Simulation summary

| crystal | symmetry | method | result |
|---|---|---|---|
| titanium magnesium sulfide (Ti6MgS2) | P-62m | PET-OMat-S (machine-learned potential) | shear modulus (VRH average) 48.51 GPa; isotropic Young's modulus in the Voigt–Reuss–Hill (VRH) scheme 127.8 GPa; elastic tensor component C11 174.6 GPa; elastic tensor component C12 89.69 GPa; elastic tensor component C13 88.29 GPa; elastic tensor component C33 168.1 GPa |
| Fe2PtCu2Ni2 | C2/m | EAM (force field) | shear modulus (VRH average) 54.52 GPa; isotropic Young's modulus in the Voigt–Reuss–Hill (VRH) scheme 146.8 GPa; νH 0.346; isotropic aggregate VP 4.524 km/s; polycrystalline shear wave velocity 2.195 km/s; Debye temperature from elastic constants 324.8 K |
| ordered LaAs0.8Sb0.2 | I4/mmm | PET-OMat-S (machine-learned potential) | shear modulus (VRH average) 33.59 GPa; isotropic Young's modulus in the Voigt–Reuss–Hill (VRH) scheme 85.23 GPa; elastic tensor component C11 102.8 GPa; elastic tensor component C12 57.67 GPa; elastic tensor component C13 22.46 GPa; elastic tensor component C33 141.9 GPa |
| Ca-Ga-In compound CaGaIn | P63/mmc | SevenNet-l3i5 (machine-learned potential) | shear modulus (VRH average) 11.57 GPa; isotropic Young's modulus in the Voigt–Reuss–Hill (VRH) scheme 31.57 GPa; elastic tensor component C11 67.93 GPa; elastic tensor component C12 43.40 GPa; elastic tensor component C13 33.62 GPa; elastic tensor component C33 34.28 GPa |
| rubidium potassium gold antimonide (Rb2KAu3Sb2) | R-3m | MACE-MPA-0 (machine-learned potential) | shear modulus (VRH average) 4.34 GPa; isotropic Young's modulus in the Voigt–Reuss–Hill (VRH) scheme 12.21 GPa; elastic tensor component C11 30.38 GPa; elastic tensor component C12 13.91 GPa; elastic tensor component C13 15.35 GPa; elastic tensor component C33 48.73 GPa |
| Ti-Ta-V compound Ti2Ta3V3 | Immm | SevenNet-0 (machine-learned potential) | shear modulus (VRH average) 30.83 GPa; isotropic Young's modulus in the Voigt–Reuss–Hill (VRH) scheme 87.56 GPa; νH 0.420; isotropic aggregate VP 4.684 km/s; polycrystalline shear wave velocity 1.739 km/s; Debye temperature from elastic constants 232.7 K |
| antifluorite Rb2O | - | DFT (r2SCAN) | shear modulus (VRH average) 10.51 GPa; isotropic Young's modulus in the Voigt–Reuss–Hill (VRH) scheme 28.02 GPa; elastic tensor component C11 63.42 GPa; elastic tensor component C12 10.30 GPa; elastic tensor component C44 4.99 GPa |
| RuFe2Al3 | P4/mmm | SevenNet-l3i5 (machine-learned potential) | shear modulus (VRH average) 92.67 GPa; isotropic Young's modulus in the Voigt–Reuss–Hill (VRH) scheme 238.4 GPa; elastic tensor component C11 273.8 GPa; elastic tensor component C12 134.4 GPa; elastic tensor component C13 134.9 GPa; elastic tensor component C33 321.4 GPa |